First-principles data

TaW₇ [P2/m] by GFN1-xTB (tight binding) (remark: without LO-TO splitting) → maximum zone-center phonon frequency (no LO-TO splitting) 258 1/cm
Zr3TaSi8 [C222] by DFT-PBE → density of states N(E) averaged over approximately EF ± 0.4 eV 0.254 states/eV per atom
Pb3Mn2Ge4O14 [P321] by PBE+U → mean atomic volume 14.2 Å³/atom
In₅AlP₆ [Pm] by DFT-PBE → enthalpy of formation -0.29 eV/atom
In₄AuAlAs₅P [Cm] by PET-OMat-S (machine-learned potential) → mean atomic volume 27.2 Å³/atom
WMo₂Si₆ [C222], (001) plane strained biaxially by -1.5% by PET-MAD-S 1.6 (machine-learned potential) → mean atomic volume 13.0 Å³/atom
Ag₂GaAlS₄ [I4̄], (001) plane strained biaxially by +2.4% by DFT-PBEsol (remark: without LO-TO splitting) → maximum zone-center phonon frequency (no LO-TO splitting) 424 1/cm
HfZrSe2Te2 [P2/m], +2.4% uniaxial strain along [001] by DFT (LDA) → density of states N(E) averaged over approximately EF ± 0.2 eV 0.151 states/eV per atom
D022 TaAl₃, +2% strain along [001], no Poisson relaxation by EAM (force field) → lowest q = 0 optical phonon frequency ν_opt (minus sign if imaginary) 104.2 1/cm
beta-CuCl by DFT-PBE → unit-cell edge length a 3.821 angstrom, lattice parameter c 6.324 angstrom, crystal density 4.111 g/cm3, mean nearest-neighbour distance 2.335 angstrom [expt.: a = 3.91, c = 6.42 Å (wurtzite, high-temperature phase); CuCl (F-43m): density 4139 kg/m³]
Te₂Ta₂O₉ [Fdd2] by DFT-r2SCAN (remark: doubtful) → mh* (harmonic average over directions) 1.381 m_0
Al₃P₂As [P3m1], -1.5% axial strain in the [0001] direction by GFN1-xTB (tight binding) → mean atomic volume 21.3 Å³/atom